First-principles data

RPBE gives one Ti atom adsorbed on the Rh(111) slab with an applied equibiaxial tensile strain of 3% (remark: not checked against measurements) a hopping diffusion barrier in the easiest direction of 0.281 eV.
HSE06 predicts that W on Hf's site next to a vacancy of O in monoclinic HfO2 in P21/c (charge -1, spin 3/2, on the O site with 3 Hf at a mean 2.08 Å, about C1 symmetry, nucleus: W with 5 O at 2.02 to 2.68 Å, part of the defect and with the most spin) (remark: transition-metal guests' couplings missed their lab check; the orbital term is left out, and may be large; the isotropic part lacks core polarization; in a test radical the isotropic part was over 25% off the all-electron value) has an axial ¹⁸³W hyperfine coupling b (A∥ = a + 2b) of 2.09 MHz.
r2SCAN-D4//ωB97X-D3(BJ) gives the reactant complex of the gas-phase protolysis SnCl2 + (CH3)3CNH2 → Sn((CH3)3CNH)Cl + HCl (singlet) (remark: not checked against measurements) an enthalpy at 298 K relative to the separated reactants of -109.9 kJ/mol.
DD-PBE0 on HSE06 geometries gives a vacant O site neighboring a substitutional Ga impurity at the Al site in theta-aluminum oxide (charge +1, spin 1/2, on the Al site with 4 O at a mean 1.77 Å and the O site with 3 Al at a mean 1.83 Å, about Cs symmetry, nucleus: O with 3 Al at 1.75 to 1.89 Å, 3.12 Å from the atom with the most spin, mean of 2 alike) (remark: this charge is never the stable one) an isotropic ¹⁷O hyperfine coupling a of -9.64 MHz, an axial ¹⁷O hyperfine coupling b (A∥ = a + 2b) of -2.58 MHz, a quadrupole coupling eQVzz/h of ¹⁷O of 2.73 MHz and a net spin on the atom (in its Voronoi cell) of 0.024 electrons.
ωB97M-V//r2SCAN+rVV10 predicts that the etch reaction CrF3(s) + 3 Hhfac(g) → Cr(hfac)3(g) + 3 HF(g) of bulk CrF3 in R-3c (remark: only r2SCAN+rVV10 has a lab check's verdict) has an overall reaction energy per atom removed of 0.97 eV.
ωB97M-V//ωB97X-D3(BJ) predicts that the formation of IrH(CH2CHCH2)I(CO)2 from Ir(CH2CHCH2)(CO)2 and HI by gas-phase oxidative addition (remark: this method missed its lab check on activation energies) has an activation enthalpy at 298 K (from separated reactants, singlet path) of -13.6 kJ/mol.
r2SCAN+rVV10 gives an α-In2Se3-type monolayer of AlInSe3 (Se-Al-Se-In-Se from the bottom) (the polar form is the one with its fourfold metal below, in a form with sixfold metals and the middle anion off-centre, on its own relaxed lattice) (remark: not checked against measurements) an energy relative to the polar form of 140.78 meV per 5-atom cell.
HSE06 predicts that interstitial Al in alpha-quartz germania (in the lowest form on its migration path) (remark: not checked against measurements) has a lowest principal value of the elastic dipole (positive if it expands the crystal) (charge +1, Fermi level at the valence band top) of 3.0 eV, a middle principal value of the elastic dipole (positive if it expands the crystal) (charge +1, Fermi level at the valence band top) of 4.9 eV and a highest principal value of the elastic dipole (positive if it expands the crystal) (charge +1, Fermi level at the valence band top) of 8.3 eV.
PBEsol on HSE06 geometries predicts that Mo on In's site next to N on O's site in bixbyite In2O3 in Ia-3 (charge +1, spin 1/2, on the In site with 6 O at a mean 2.19 Å, about C1 symmetry, nucleus: O with 1 Mo at 2.00 Å and 3 In at 2.27 Å, 2.0 Å from the atom with the most spin) (remark: not a gapped ground state in this method) has an isotropic ¹⁷O hyperfine coupling a of -6.22 MHz, an axial ¹⁷O hyperfine coupling b (A∥ = a + 2b) of -4.46 MHz, a quadrupole coupling eQVzz/h of ¹⁷O of 1.59 MHz and a net spin on the atom (in its Voronoi cell) of 0.038 electrons.
r2SCAN predicts that rhodium interstitial in amorphous MgAl2O4 (charge +1, mean over cells) (remark: a learned potential made the glass) has a Bader charge of Rh (at the transition state of migration) of 0.43 e, a net spin moment (at the transition state of migration) of 2 μB, a distance from Rh to its nearest atom (at the transition state of migration) of 2.20 Å and a strain energy of the glass (at the transition state of migration) of 2.01 eV.
HSE06 gives a substitutional Fe impurity at the Al site in luzonite Ga0.75Al0.25As in P-43m, #215 (an ordered alloy) (remark: this method missed its lab check on levels) a zero phonon line (electron capture at charge 0) of 1.19 eV, a relaxation energy (electron capture at charge 0) of 0.09 eV, an emission peak if radiative (electron capture at charge 0) of 1.09 eV and an emission width at 300 K (electron capture at charge 0) of 0.16 eV.
r2SCAN predicts that a Ga vacancy near the interface of SiO2 on the polar faces of Al0.25Ga0.75N (5.8 Å into the Al0.25Ga0.75N from interface 1, the metal face, (0001), of Al0.25Ga0.75N against SiO2, at a site bonded to 4 N, Fermi level at the VBM of Al0.25Ga0.75N, against α-Ga) (remark: one site in one model; the defect moves or rebonds away from this site; not converged with the cell's size; not checked against measurements) has a formation energy (charge +2) of 6.83 eV.
r2SCAN gives a Ge dangling bond (backed by three O) with added O near the interface of GeO2 on Ge(001) (3.6 Å into the amorphous GeO2 from interface 2) (remark: one site in one model; a lower structure may be missing; the passivant also bonds to other atoms; its rebonding leaves an atom further out short of a bond; the same calculation in HSE06 missed its lab check) a transition level above valence band of Ge (+1/0) of 0.04 eV and a transition level above valence band of Ge (0/-1) of 0.22 eV.
harmonic transition-state theory on optB88-vdW//rev-vdW-DF2 predicts that the reaction Ni(CH2CHCH2)(Cp)* → Ni(CH2CHCH2)* + (Cp)* on Al/Ni-terminated NiAl(110) precovered with 12.8 Al per nm² (0.94 nm² cell) (remark: the same calculation in rev-vdW-DF2 missed its lab check on clean surfaces' barriers; the barrier may be far too high, as the path may not begin at the reactant's lowest pose; the saddle has no imaginary mode on a rigid slab; DFT didn't follow the whole path) has a log10 of the reaction probability per collision from the gas (300 °C) of 0.0.
r2SCAN+rVV10 predicts that perovskite SrZrO3 with 1 Sc and 1 Nb both substituting for Zr per 8 formula units (lowest arrangement found, stress-free, space group P-1) (remark: not checked against measurements) has an effective coordination number of Zr of 6, a largest displacement of Zr from its ideal site of 0.00 Å, a mean bond length of Nb of 1.998 Å, a shortest bond of Nb of 1.972 Å, an effective coordination number of Nb of 6 and a largest displacement of Nb from its ideal site of 0.00 Å.
B2GP-PLYP-D3(BJ)//ωB97X-D3(BJ) predicts that the gas-phase dissociative electron attachment e⁻ + Ti(GeH3)(NMe2)3 → Ti(NMe2)3 + GeH3⁻ (remark: not checked against measurements) has a thermochemical threshold energy at 0 K of 1.31 eV.